First-principles data

r²SCAN on r²SCAN+rVV10 geometries predicts that a surface Hf atom (bonded to 6 O, and to Cl of the adsorbate; 1.4 Å below the adsorbate-free surface's top heavy atom; one of 4 alike) beside reacted WCl6 (split into Cl5W (on Hf and O) and Cl (on Hf)) on HfO2(-111) (monoclinic, clean surface) (adsorbed at a surface density of 0.76 × 10¹⁴ per cm²) (remark: other products may be lower) has a Bader atomic charge q(Hf) in the electronic ground state of 2.62 e, a net Bader charge of the core-ionized hafnium atom, core-hole charge included of 2.74 e and a range of initial-state Hf 4f7/2 core-level shifts among like atoms (max − min) of 0.25 eV.